{"compound": "GeSi", "space_group": "No. 187", "system": "(11-20) surface plane, 9.8 Å film, hydrogen-capped", "method": "PET-MAD-S 1.6 (machine-learned potential)", "surface formation energy with respect to the bulk and H2 molecules [J m-2]": 0.337}